Simulation summary

Crystal & Space group & Theory & Result \\
\hline
Zn5Sr4Na2Si5 & No. 160 & r²SCAN+rVV10 & weighted surface energy of the Wulff shape 0.47 J m-2; Wulff area fraction of the main facet family 71 %; particle flatness (Wulff model) 4.59; degree of elongation of the equilibrium particle shape 1; particle sphericity from the Wulff construction 0.63; energy of formation of a 5 nm nanocrystal -0.279 eV atom⁻¹ \\
Bi8Ni6Sc6Y3CaK3Se3 & No. 156 & r²SCAN & weighted surface energy of the Wulff shape 0.39 J m-2; Wulff area fraction of the main facet family 70 %; particle flatness (Wulff model) 4.25; degree of elongation of the equilibrium particle shape 1; particle sphericity from the Wulff construction 0.64; energy of formation of a 5 nm nanocrystal -0.842 eV atom⁻¹ \\
ordered Cs0.5Rb0.5Ni6In7 & No. 160 & r²SCAN+rVV10 & weighted surface energy of the Wulff shape 0.31 J m-2; Wulff area fraction of the main facet family 83 %; particle flatness (Wulff model) 8.98; degree of elongation of the equilibrium particle shape 1; particle sphericity from the Wulff construction 0.46 \\
CuKSe & No. 62 & r²SCAN+rVV10 & weighted surface energy of the Wulff shape 0.40 J m-2; Wulff area fraction of the main facet family 31 %; particle flatness (Wulff model) 1.03; degree of elongation of the equilibrium particle shape 1.24; particle sphericity from the Wulff construction 0.93; energy of formation of a 5 nm nanocrystal -0.695 eV atom⁻¹ \\
Hf4Ge5Se5 & No. 139 & r²SCAN+rVV10 & weighted surface energy of the Wulff shape 0.70 J m-2; Wulff area fraction of the main facet family 55 %; particle flatness (Wulff model) 2.8; degree of elongation of the equilibrium particle shape 1; particle sphericity from the Wulff construction 0.78; energy of formation of a 5 nm nanocrystal -0.779 eV atom⁻¹ \\
NiTe2 & No. 58 & r²SCAN & weighted surface energy of the Wulff shape 0.17 J m-2; Wulff area fraction of the main facet family 41 %; particle flatness (Wulff model) 1.14; degree of elongation of the equilibrium particle shape 2.39; particle sphericity from the Wulff construction 0.76; energy of formation of a 5 nm nanocrystal -0.119 eV atom⁻¹ \\
In2Se5 & P212121 & r²SCAN+D4 & weighted surface energy of the Wulff shape 0.27 J m-2; Wulff area fraction of the main facet family 50 %; particle flatness (Wulff model) 1.93; degree of elongation of the equilibrium particle shape 1.22; energy of formation of a 5 nm nanocrystal -0.388 eV atom⁻¹ \\
MoLaSbO6 & No. 11 & r²SCAN & weighted surface energy of the Wulff shape 0.25 J m-2; Wulff area fraction of the main facet family 61 %; particle flatness (Wulff model) 3.14; degree of elongation of the equilibrium particle shape 1.16; particle sphericity from the Wulff construction 0.70; energy of formation of a 5 nm nanocrystal -2.398 eV atom⁻¹ \\